Simulation summary

formula, space group, case, method, remark, result
clean anatase TiO2(101), -, "etch step *TiCl + HCl(g) → *TiCl-Cl + H (on 1 O) (HCl splitting its H-Cl bond; once the site has reacted with 1 HCl), cell area 1.16 nm²", r2SCAN+rVV10, not checked against measurements; a higher saddle may lie on the way; the saddle covers only a later part of the step, activation barrier relative to the adsorbed state 0.14 eV; energy of the TS referenced to the separated reactants -0.61 eV
monoclinic HfO2, No. 14, "point defect Ru_Hf, lowest-energy configuration for each charge state", HSE06, not checked against measurements, "relaxation volume at charge +1, Fermi level at the top of the valence band -2.7 Å³; relaxation volume (charge state +1, electron reservoir at the CBM) -2.6 Å³"
"fluorinated (0001)-oriented alpha-phase Al2O3, fluorine areal density 15.3×10¹⁴ cm⁻²", -, "reaction Al(OCH3)* + F* + CH3OH(g) → Al(OCH3)2* + HF(g) at a top Al atom (originally bonded to 3 O and 3 F), cell area 1.37 nm²", r2SCAN+rVV10, not checked against measurements; a state may be metastable, reaction energy ΔE for taking up the ligand 0.30 eV
Au, No. 225, "freestanding 0.24-nm-thick (111)-oriented thin film, conduction along [10-1] at 300 K, thickness of 1 atomic plane", PBEsol on rescaled r2SCAN geometries, not checked against measurements, conductance per unit width in the ballistic limit (Fermi energy shifted by -0.2 eV) 2.98 G₀/nm; conductance per unit width in the ballistic limit (Fermi energy shifted by -0.1 eV) 3.13 G₀/nm; conductance per unit width in the ballistic limit (Fermi energy shifted by +0.1 eV) 3.21 G₀/nm; conductance per unit width in the ballistic limit (Fermi energy shifted by +0.2 eV) 3.25 G₀/nm
reaction Ru(CH2CHCHCH2)(PhEt)(g) + 8/7 chd(g) → Ru(s) + PhEt(g) + 38/21 C6H6(g) + 15/7 H2(g), -, "PhEt: ethylbenzene, chd: 1,3-cyclohexadiene", RPBE//rev-vdW-DF2, "this method missed its lab check, putting depositions too far uphill", "electronic energy of reaction -1.77 eV; Δ_rG at 200 °C, p_i = 1 bar for every gas -3.91 eV; Δ_rG at 300 °C, p_i = 1 bar for every gas -4.27 eV; Δ_rG at 400 °C, p_i = 1 bar for every gas -4.64 eV"
amorphous SiO2 with 4.1 OH per 100 Å² of surface, -, "reaction O-[C5H15N2Si]* + MoO2Cl2 → O-MoOCl2(O[C5H15N2Si])* at a full inhibitor layer of tris(dimethylamino)(methyl)silane (bound by SiMe(NMe2)3 + H* → SiC5H15N2* + C2H7N; 1.4 per nm²), supercell area 1.45 nm², p_gas = 10 Pa", transition-state theory on HSE06-D3(BJ)//r2SCAN+rVV10, not checked against measurements; a higher saddle may lie on the way; an unconfirmed saddle; one patch of a glass that a learned potential made; other bonds change too; the slab has a lower form; with estimated vibrations, "log10 k_fwd (k_fwd in s⁻¹, adsorbed reactant) at 400 °C 7.8"
RuAl(110) (clean surface), -, "C atom (bonded to O and 2 C, and to Ru of the surface; one of 2 alike) of intact adsorbed hexafluoroacetylacetone (enol), coverage = 1.00/nm2", PBEsol ΔSCF on r2SCAN+rVV10 geometries, not checked against measurements, "core-level C 1s binding-energy shift (relative to C bonded to O and 2 C in gaseous Hhfac, 1.31, 1.36 and 1.52 Å from its heavy neighbours, after adding the adsorbate-free surface's work function) -3.57 eV"
Ta on Al(111) in pseudomorphic registry, -, -, rev-vdW-DF2, the same calculation in r2SCAN+rVV10 missed its lab check on wetting, "wetting energy per atom for monolayer 1 (relative to unstrained bulk metal, negative if wetting is favorable) 0.82 eV; energy per atom to add ML 2, referenced to strain-free bulk metal -0.02 eV; energy per atom to add ML 3, referenced to strain-free bulk metal 0.16 eV; change in surface free energy from the first ML at 0 K, with the metal chemical potential set to the bulk metal 1.87 J m⁻²; E_b per atom at 1 ML vs. free atoms (positive = bound) 7.43 eV; energy per atom to bury the first monolayer beneath the top substrate layer -0.98 eV"
gas-phase dissociative electron attachment e⁻ + AlEtCl → AlCl + C2H5⁻, -, -, ωB97M-V//ωB97X-D3(BJ), not checked against measurements, thermodynamic threshold (T = 0 K) 1.33 eV
polycrystalline fluorite NiSi2 interconnect line with no liner, -, "trench twice as deep as wide, 295 K, diffuse (p = 0) walls, grain length equal to conductor width", r2SCAN + a Boltzmann-Landauer line model, not checked against measurements; some of the line model's inputs missed their lab checks; the comparison may favor copper; the grain boundaries' resistance may not be converged, "normalized line resistance vs. a Cu line with a 2 nm liner, 10 nm wide trench 2.85; normalized line resistance vs. a Cu line with a 2 nm liner, 20 nm wide trench 4.90; normalized line resistance vs. a Cu line with a 2 nm liner, 50 nm wide trench 6.32"
bare molybdenum(110), -, "reaction pyridine → C5H4N* + H* (by C-H scission), supercell area 1.12 nm², p_gas = 10 Pa", transition-state theory on rev-vdW-DF2//r2SCAN+rVV10, this method missed its lab check on sticking probabilities; assumes that the H is carried off, "log10 of the site-normalized net reaction rate in s⁻¹ at 150 °C, with competing channels neglected 4.4; log10 of the site-normalized net reaction rate in s⁻¹ at 250 °C, with competing channels neglected 4.4; log10 of the site-normalized net reaction rate in s⁻¹ at 350 °C, with competing channels neglected 4.4; log10 of the site-normalized net reaction rate in s⁻¹ at 450 °C, with competing channels neglected 4.3"
adlayer of iPr-amd on Al-terminated θ-CuAl2(001), -, "1.83 nm² cell, iPr-amd: N,N'-diisopropylacetamidinate", optB88-vdW//rev-vdW-DF2, "not checked against measurements; the surface itself rearranges; at best metastable in rev-vdW-DF2; may be far too high, as forms that rebuild the surface were set aside", "average formation energy per adsorbate at a coverage of 2.7 nm⁻², relative to gas-phase CH4, NH3 and H2 6.38 eV"